First-principles data

Calculations on the surface reaction Mo(CH2CHCH2)4_ads → Mo(CH2CHCH2)3_ads + CH2CHCH2_ads over Mo(110) with rev-vdW-DF2 yield a r(Mo···C) of the scissile bond in the transition structure of 2.67 Å, an imaginary frequency of the transition state (magnitude, rigid slab) of 225 cm^-1, a net Bader charge on the adsorbate in the activated complex of -1.40 e and an E_ZPE(TS) − E_ZPE(IS) of 0.05 eV.